Calculated properties

SrCuMg<sub>30</sub>O<sub>32</sub> in P4/mmm
functional: r2SCAN+U
formation enthalpy: -2.9 eV atom⁻¹